First-principles data

## amorphous In68Si19Ga13 oxide
r2SCAN with HSE06's shift results
remark: a learned potential made the glass
refractive index at 633 nm: 1.975

## non-crystalline HfO2-MgO-Nb2O5 (molar ratio 90.3:7.2:2.6)
r2SCAN with HSE06's shift results
remark: a learned potential made the glass
calculated Tauc gap: 4.86 eV
refractive index at 633 nm: 2.085

## amorphous Si78Y22 oxynitride with 32% N
a learned potential results
density: 3.214 g/cm³
number density: 76.53 atoms/nm³
mean coordination of the cations: 4.527

## non-crystalline Si0.65Y0.18Ca0.17O0.75N0.66
r2SCAN+rVV10 results
remark: a learned potential made the glass
density: 3.335 g/cm³
Young's modulus: 121 GPa
mean coordination of the cations: 4.86
mean bond length: 2.028 Å
formation energy: -2.29 eV/atom

## non-crystalline Se41Ge31Ga28
r2SCAN+rVV10 results
remark: a learned potential made the glass
density: 4.975 g/cm³
Young's modulus: 51.5 GPa
mean coordination: 3.47
mean bond length: 2.474 Å
formation energy: -0.286 eV/atom

## amorphous Zn75Hf14Sn11 oxide
r2SCAN+rVV10 results
remark: a learned potential made the glass
density: 6.554 g/cm³
Young's modulus: 109 GPa
mean coordination of the cations: 4.72
mean bond length: 2.021 Å
formation energy: -1.99 eV/atom

## non-crystalline Te44Ge32Si24
DFT-r2SCAN results
remark: a learned potential made the glass
static dielectric constant: 17.7

## non-crystalline SnO2-Ga2O3-GeO2-WO3 (molar ratio 79.6:7.5:6.5:6.5)
r2SCAN with HSE06's shift results
remark: a learned potential made the glass
calculated Tauc gap: 2.68 eV
refractive index at 633 nm: 2.027

## non-crystalline Nb2O5-WO3-TeO2 (molar ratio 16.3:25.6:58.1)
r2SCAN+rVV10 results
remark: a learned potential made the glass
density: 5.517 g/cm³
Young's modulus: 49.0 GPa
mean coordination of the cations: 4.77
mean bond length: 1.932 Å
formation energy: -1.90 eV/atom

## amorphous Ge14S63Se23
r2SCAN with HSE06's shift results
remark: a learned potential made the glass; this method failed a lab check: Tauc gap, between like materials
calculated Tauc gap: 2.21 eV

## non-crystalline Se56Si26S13Ge5
r2SCAN+rVV10 results
remark: a learned potential made the glass
density: 3.210 g/cm³
Young's modulus: 14.2 GPa
mean coordination: 2.61
mean bond length: 2.276 Å
formation energy: -0.378 eV/atom

## amorphous Al39Hf37Mg24 oxide
r2SCAN with HSE06's shift results
remark: a learned potential made the glass
calculated Tauc gap: 5.66 eV
refractive index at 633 nm: 1.870

## non-crystalline ZrO2-HfO2-La2O3-MgO (molar ratio 41.4:29.9:14.9:13.8)
r2SCAN with HSE06's shift results
remark: a learned potential made the glass
calculated Tauc gap: 5.32 eV
refractive index at 633 nm: 2.078

## non-crystalline Se39Sb37Ge24
r2SCAN+rVV10 results
remark: a learned potential made the glass
density: 5.282 g/cm³
Young's modulus: 29.6 GPa
mean coordination: 2.93
mean bond length: 2.625 Å
formation energy: -0.0620 eV/atom

## amorphous Si69Al20Zr11 oxynitride with 31% N
r2SCAN with HSE06's shift results
remark: a learned potential made the glass
calculated Tauc gap: 4.23 eV
refractive index at 633 nm: 1.784

## non-crystalline In2O3-Ga2O3-SnO2-ZnO (molar ratio 39.4:18.1:28.3:14.2)
r2SCAN with HSE06's shift results
remark: a learned potential made the glass
refractive index at 633 nm: 2.083